formula & space group & case & functional & remark & result \\
\hline
3C-SiC & F$\bar{4}$3m & point defect $\mathrm{Mg_{C}}$, spin-1/2 defect with net charge +1, off-site Mg in a vacancy-interstitial-type geometry, free-carrier scattering omitted & HSE06 (partly with r2SCAN force constants) + T-matrix and Boltzmann transport & the same calculation in r2SCAN missed its lab check on dopants that give free carriers; the defect's scattering is probably a little low; leaves out scattering by the defect's spin or reorientation; may not be converged in the phonon mesh; rough, as its electronic state depends on the k-points & lattice thermal conductivity at room temperature for a defect concentration of 1 × 10¹⁷ cm⁻³ 536 W m-1 K-1; phononic thermal conductivity at room temperature with 1 × 10¹⁸ defects per cubic centimeter 497 W m-1 K-1; κ$_{L}$ at room temperature with 1 × 10¹⁹ defects/cm³ 350 W m-1 K-1; κ$_{ph}$ (T = 300 K, N$_{def}$ = 1 × 10²⁰ cm⁻³) 157 W m-1 K-1 \\
reaction IrCp(CO)2* → Ir(cyclo[CCHCHCHCH])(CO)2* + H* on Ir(111) precovered with 5.6 NH per nm² & - & 1.61 nm² of surface per periodic cell & rev-vdW-DF2 & this method missed its lab check on clean surfaces' barriers; the layer rearranges into a lower form than its reference; the layer has a lower arrangement that the search missed; counts from the reactant's rearranged layer; the top may be too high, as its layer is in a higher form than the reactant's; the search may have missed a lower arrangement of the layer & energy barrier for the surface reaction from the adsorbed initial state 1.38 eV \\